Calculated properties

At the PET-MAD-S 1.6 (machine-learned potential) level, Zr₅Ga₂C₃ (No. 166) shows a lowest optical phonon at the zone centre (negative if imaginary) of 59.88 cm⁻¹. At the PBEsol level, Zn₂HgS₂Te (No. 44) shows a volume of 23.7 Å³/atom. According to r2SCAN+SOC, Cd₃S₂Se (No. 160) has a volume of 26.5 Å³/atom. At the r2SCAN+D3(BJ)-ATM+SOC level, C₅H₃BrN₂O₂ (No. 1) (4 GPa) (remark: doubtful) shows a hole mass (harmonic mean over directions) of 2.046 m_e. According to PET-OMat-S (machine-learned potential), MnAu8Cu2 (C2/m) (+0.75% biaxial strain in the (100) plane) has a volume of 16.7 Å³/atom. According to r2SCAN, Lu₄Sb₂BiAs (No. 160) (ordering with R3m symmetry, 20% of pairs unlike) has a density of 9.420 g/cm³ and a mean distance to the nearest neighbour of 2.975 Å. According to vdW-DF-cx, CrTaN2 (Cm) has a calculated band gap of 0.00 eV. Experimentally, unstrained ZnSiO3 (amorphous) has a refractive index of 1.65 (at 589 nm). At the HSE06+BSE level, ilmenite-type zinc metasilicate (No. 148) (+2% (101̄0) biaxial strain) shows a refractive index at 589 nm with excitons of 1.941. At the mBEEF level, TiZr₆Bi (No. 148) shows a density of states within about 0.4 eV of the Fermi level of 1.472 states/eV per atom. According to HSE06, UAu₂ (No. 65) (+1% (001) biaxial strain) has a calculated band gap of 0.00 eV. According to rVV10, Ge₂Sn₃ZnO₆ (No. 99) (0.5 GPa) has a hole mass (harmonic mean over directions) of 1.336 m_e. At the HSE06 level, Mg₂LaTaO₆ (No. 12) shows a calculated smallest direct gap of 4.717 eV. At the HSE06+D3(BJ) level, C₁₀H₅ClO₃ (No. 2) (6 GPa) shows a mean electron mass of 2.29 m_e. According to PBEsol, PbCuPt₂O₆ (No. 65) has an energy of formation of -0.71 eV/atom. At the PBEsol level, Fe₅Pt₆Pd (No. 65) (spin-unpolarized) shows a lattice constant a of 3.726 Å, a lattice constant b of 11.27 Å, a lattice constant c of 7.384 Å, a density of 16.67 g/cm³ and a mean distance to the nearest neighbour of 2.560 Å. According to r2SCAN, Fe₅Ga₂Al (No. 139) (spin-polarized, FM) (remark: doubtful: it relaxed to a cell whose proportions differ from the given one's by over 8%) has a volume of 12.8 Å³/atom.